Computed values

## InGaZnO$_{4}$ (amorphous, low density, 5.24 g/cm³), O atom (bonded to 2 Ga and 1 Zn; 3.48 Å from the defect) at interstitial H (charge +1; as a hydroxyl; nearest metals Ga at 2.4 Å, Zn at 2.5 Å, Ga at 2.7 Å, Ga at 3.4 Å and Zn at 3.5 Å)
HSE06 on r²SCAN geometries results
remark: such values missed their lab check; a learned potential made the glass
¹⁷O NMR quadrupolar coupling parameter C_Q: 5.85 MHz

## amorphous In-Ga-Zn-O (In:Ga:Zn = 1:1:2), In atom (bonded to 5 O and 1 H; to 5 O without the defect; 1.94 Å from the defect) at interstitial H (charge -1; as H on metal; nearest metals In at 1.8 Å, In at 2.0 Å, In at 2.9 Å, Zn at 3.0 Å and Zn at 3.0 Å)
LAK on r²SCAN geometries results
remark: such values missed their lab check, which had only other elements; a learned potential made the glass; usually not the lowest form at this charge; includes a lasting rearrangement of the glass
¹¹⁵In NQCC (C_Q): 175 MHz

## bare Cu(111), reaction Ru(tmm)(CO)3 → Ru(tmm)(CO)2* + CO* (Ru(tmm)(CO)3 = tricarbonyl(trimethylenemethane)ruthenium) at a full inhibitor layer of diethyl sulfide (bound by Et2S → C4H9S* + ½ H2; 2.7 per nm²), less one molecule per cell,, 1.48 nm² cell, gas at 10 Pa
transition-state theory on rev-vdW-DF2//r²SCAN+rVV10 results
remark: not checked against measurements; the inhibitors move aside, over an unknown barrier; the product can fall back, so it assumes a further step that takes 1 s; with estimated vibrations
log10(net TOF / s⁻¹) at 150 °C, without competing reactions: -7.2
log10(net TOF / s⁻¹) at 250 °C, without competing reactions: -8.4
log10(net TOF / s⁻¹) at 350 °C, without competing reactions: -9.1

## amorphous indium-gallium oxide (3:1 In:Ga), Ga atom (bonded to 4 O; 3.15 Å from the defect) at interstitial H (charge -1; as a hydroxyl; nearest metals In at 2.6 Å, Ga at 2.8 Å, Ga at 2.8 Å, In at 2.9 Å and Ga at 3.0 Å)
r2SCAN meta-GGA results
remark: not checked against measurements; a learned potential made the glass; it may ionize in a larger cell; metals trap two of the electrons, and in HSE06 such forms are almost never as stable as charge +1; without the cell's charged background, about 0.2 eV higher per unit of positive charge; with the core hole its sign may differ
initial-state chemical shift of the Ga 1s binding energy from its mean in the defect-free film: 0.33 eV
initial-state gallium 1s core-electron binding energy minus that of the same atom without the defect: 0.01 eV

## a-Al$_{2}$O$_{3}$ (7.2 OH/nm²), reaction O-[C3H9Si]* + AlMe2(OiPr) → O-AlMe(OiPr)* + [C3H9Si]Me (AlMe2(OiPr) = isopropoxodimethylaluminium) at a full inhibitor layer of (dimethylamino)trimethylsilane (bound by SiMe3(NMe2) + H* → SiC3H9* + C2H7N; 2.7 per nm²), in-plane cell area 1.11 nm², pressure of the gas 10 Pa
transition-state theory on r²SCAN+rVV10 results
remark: not checked against measurements; one patch of a glass that a learned potential made; the slab has a lower form; with estimated vibrations
log10 of the pre-exponential factor for the reaction from the adsorbed state in s⁻¹ at 250 °C: 13.1
log10 of the rate constant from the adsorbed state in s⁻¹ at 250 °C: -1.5

## TaSi$_{2}$ (tantalum disilicide) (P6$_{2}$22, hexagonal), Zn atom occupying a Si lattice site (Zn$_{Si}$)
optB86b-vdW on r²SCAN geometries results
remark: not checked against measurements
dissolution energy of Zn with elemental bulk Zn and Si as reference states: 0.63 eV

## the reaction BH3* → BH2* + H* on Rh(111) precovered with 1.3 acac per nm², 1.57 nm² cell, acac: acetylacetonate
rev-vdW-DF2 results
remark: not checked against measurements; a bond is so stretched that an adsorbate may be little more than its pieces
Δ$_{r}$E for separately adsorbed species: -0.14 eV

## rutile TiO2 with 2 Al for Ti and 1 O vacancy in 16 formula units, lowest arrangement found, (100) film at -2% biaxial strain, space group Cm, the ideal rutile cell's axes, single domain at 0 K and fixed strain
r²SCAN+rVV10 with PBEsol's Born charges and ε∞ results
remark: this method missed its lab check; the rutile cell can't hold a distortion that may lower it; undoped rutile TiO2 comes out much too soft
lowest principal static dielectric constant: 51.6
middle eigenvalue of the static dielectric tensor: 92.2
largest principal zero-frequency dielectric constant: 166

## polar Pca2₁ HfO$_{2}$ containing Mg on 3.12% of cation sites together with compensating O-site vacancies on 1.56% of O sites, Hf$_{31}$MgO$_{63}$ SQS supercell, one configuration, matched to the polar phase's (001) plane at -1% biaxial strain, own lowest-energy orientation
r²SCAN+rVV10 results
remark: not checked against measurements
relative energy (polar Pca2_1 film = 0): 0.0 meV per formula unit

## adlayer of tmeda on Ni/Si-terminated NiSi(010) (axes b < a < c), 1.16 nm² cell, tmeda: tetramethylethylenediamine
optB88-vdW//rev-vdW-DF2 results
remark: not checked against measurements; a wider cell binds a lone adsorbate more strongly
integral adsorption energy per adsorbate at 0.9 nm⁻² (negative if bound): -1.57 eV

## the reaction Ni(EtCp)2(g) + 2 SiH3N(CH3)2(g) → NiSi2(s) + 2 cyclo[C(CCH2)CHCHCHCH](g) + 2 CH3NCH2(g) + 7 H2(g)
RPBE//rev-vdW-DF2 results
remark: this method missed its lab check, putting depositions too far uphill
reaction energy without zero-point or thermal corrections: 6.09 eV
reaction Gibbs energy at 200 °C with all gaseous species at partial pressures of 1 bar: -0.07 eV
reaction Gibbs energy at 300 °C with all gaseous species at partial pressures of 1 bar: -1.10 eV
reaction Gibbs energy at 400 °C with all gaseous species at partial pressures of 1 bar: -2.14 eV

## Cl_S in free-standing monolayer 2H-MoS$_{2}$
r²SCAN+rVV10 results
remark: a lower bound, as the guest's own compounds aren't counted; not checked against measurements
formation energy at q = 0 under molybdenum-rich conditions with Cl$_{2}$ gas as the chlorine source: -0.38 eV
formation energy at q = 0 under sulfur-rich conditions with Cl$_{2}$ gas as the chlorine source: 1.00 eV